## MgZnIn4O8 (F-43m)
r2SCAN+D4 results
mean electronic relative permittivity: 3.931
long-wavelength refractive index (mean over directions): 1.983
birefringence (extraordinary less ordinary index): 0.000

## Ge2TiSiN4O2 (P1)
DFT (PBEsol) results
mean electronic relative permittivity: 4.386
long-wavelength refractive index (mean over directions): 2.094

## SrCd3F8 (Pm-3m)
DFT (PBEsol) results
mean electronic relative permittivity: 2.706
long-wavelength refractive index (mean over directions): 1.645
birefringence (extraordinary less ordinary index): 0.000

## Sc2TaNbO8 (P2)
DFT (PBE) results
mean electronic relative permittivity: 5.246
long-wavelength refractive index (mean over directions): 2.290